Computed values

| crystal | space group | case | theory | remark | largest atomic spin magnetic moment [Bohr magnetons] | observed |
|---|---|---|---|---|---|---|
| Mn1 O3 Sc1 | P2_1/c, no. 14 | - | rev-vdW-DF2+U | not the ground state | 3.838 | Mn1 O3 Sc1 (hexagonal YMnO3 type, P63cm): ordered moment = 4 μB (for Mn, approximate, neutron diffraction) |
| P2 Rb1 S7 V1 | C2, no. 5 | - | LDA | - | 2.117 | - |
| Ba1 Co1 F6 | R-3m, no. 166 | (11-20) surface plane, film thickness 10.9 Å | MS0 | - | 3.444 | - |
| Na2CaSnBr6 | R3 | Mg substituting for Na (site 2 of 2), 1 in 6 | PBEsol | doubtful: two programs disagree under PBEsol | 0.360 | - |
| Fe1 Ge2 Mn4 N2 V1 | I422, no. 97 | - | LAK | - | 3.250 | - |
| Ca1 Ir2 O6 | P-31m, no. 162 | (10-11) surface plane, film thickness 9.9 Å | r²SCAN | doubtful | 0.873 | - |
| I6 V1 Zr1 | P-31m, no. 162 | - | rVV10 | not the ground state | 2.537 | - |
| EuHBr (europium hydride bromide) | P4/nmm, no. 129 | (100) surface plane, film thickness 4.1 Å | HSE06 | - | 6.724 | - |
| Ag1 Cu1 F3 | Pnma, no. 62 | (100) surface plane, film thickness 5.5 Å | r²SCAN | doubtful | 0.769 | - |
| Br1 I2 Nb1 O1 | C2/m, no. 12 | neutral Br vacancy (VBr), 30-atom host supercell | HSE06 | doubtful: differences from other cells or methods may come from unequal k-meshes, smearings or other settings | 0.458 | - |
| infinite-layer SrCuO2 | P4/mmm, no. 123 | Mo replacing Sr (MoSr), 1/8 substitution | PBEsol | doubtful: differences from other cells or methods may come from unequal k-meshes, smearings or other settings | 1.047 | - |
| ilmenite nickel titanium trioxide | R-3, no. 148 | (11-20) surface plane, film thickness 5.0 Å | HSE06 | not the ground state | 1.732 | - |
| Al1 Ba2 O6 Ru1 | R-3m, no. 166 | neutral Ba vacancy (VBa) (site 1 of 2), 40-atom host supercell | PBEsol | not the ground state; doubtful | 1.365 | - |
| Mg3 O4 V1 | Cmmm, no. 65 | - | optB88-vdW | - | 2.404 | - |
| Cs2 F5 Mo1 O1 | - | (100) surface slab, approximately 10 Å thick, {110} in cubic notation, with chlorine replacing the outermost fluorine | PBEsol | - | 0.504 | - |
| MgCd2HgTe4 | I-4 | As substituting for Te, 1 in 16 | LC-ωPBE | - | 0.282 | - |
| Ni2 Np1 Si2 | I4/mmm, no. 139 | Pb replacing Si (PbSi), 1/16 substitution | PBEsol | - | 3.316 | - |
| IrCoNiAl3 | Amm2 | (010) surface, 8.2 Å film | r²SCAN | - | 1.290 | - |
| FeTi2O5 (ferrous dititanate) | Cmcm, no. 63 | (001) surface plane, film thickness 15.0 Å | r2SCAN+rVV10 | - | 3.553 | - |
| Ag2 B2 Mn1 O6 | R-3, no. 148 | - | OFR2 | - | 2.722 | - |
| CsInVCl6 | P312 | (11-20) surface, 13.0 Å film | r²SCAN | not the ground state | 2.572 | - |
| SrMnTeO6 | P312 | - | r2SCAN+rVV10 | - | 2.629 | - |
| Au1 Co1 O2 | R-3m, no. 166 | (11-20) surface plane, film thickness 4.3 Å | HSE06 | - | 2.898 | - |
| columbite-type tin(IV) oxide | - | Ru replacing Sn (RuSn), 1/8 substitution | HSE06 | doubtful: differences from other cells or methods may come from unequal k-meshes, smearings or other settings | 1.366 | - |
| Au1 F6 Fe1 | P-1, no. 2 | - | HSE06 | - | 4.303 | - |
| Ga3Al5P5As3 | Cm | neutral P vacancy (site 4 of 5), 32-atom cell | r²SCAN | - | 0.112 | - |
| P2 S6 V1 | R3, no. 146 | - | r2SCAN+D3(BJ) | - | 1.358 | - |
| Ir1 K4 O4 | C2/m, no. 12 | N replacing O (NO), 1/16 substitution | HSE06 | doubtful: two programs disagree under PBEsol | 1.430 | - |
| YAgSSe | P21 | As substituting for Se, 1 in 8 | r2SCAN-L | - | 0.164 | - |
| Mn3TeO8 | P2 | - | HSEsol | - | 3.529 | - |
| B1 neptunium monosulfide | - | (110) surface plane, film thickness 9.6 Å | HISS | - | 3.660 | - |
| Fe2P2O7 (iron(II) diphosphate) | C2/m, no. 12 | (010) surface plane, film thickness 4.0 Å | r²SCAN | - | 3.458 | - |